the reaction MoF6(g) + 3/4 Si2Cl6(g) + 9/4 H2(g) → Mo(s) + 3/2 SiF4(g) + 9/2 HCl(g)
functional: RPBE//rev-vdW-DF2
remark: this method missed its lab check, putting depositions too far uphill
reaction energy (electronic): -2.80 eV
Gibbs reaction energy at 200 °C, all gases at 1 bar each: -4.18 eV
Gibbs reaction energy at 300 °C, all gases at 1 bar each: -4.47 eV
Gibbs reaction energy at 400 °C, all gases at 1 bar each: -4.75 eV

reaction Ru(C6H6)(tmm)(g) + 2 N2H4(g) → Ru(s) + C6H6(g) + 4 HCN(g) + 5 H2(g), tmm: trimethylenemethane
functional: r²SCAN+rVV10//rev-vdW-DF2
remark: this method missed its lab check, putting depositions too far uphill
reaction energy (electronic): 3.89 eV
Gibbs reaction energy at 200 °C, all gases at 1 bar each: -2.10 eV
Gibbs reaction energy at 300 °C, all gases at 1 bar each: -3.07 eV
Gibbs reaction energy at 400 °C, all gases at 1 bar each: -4.06 eV

reaction Rh(CH2CHCH2)3(g) + 3/2 H2(g) → Rh(s) + 3 CH3CHCH2(g)
functional: optB88-vdW//rev-vdW-DF2
remark: this method missed its lab check, putting depositions too far uphill
reaction energy (electronic): -1.96 eV
Gibbs reaction energy at 200 °C, all gases at 1 bar each: -2.61 eV
Gibbs reaction energy at 300 °C, all gases at 1 bar each: -2.79 eV
Gibbs reaction energy at 400 °C, all gases at 1 bar each: -2.95 eV